P$_2$S [P2$_1$/m] by HSE06+D3(BJ) => theoretical energy gap 0.9 eV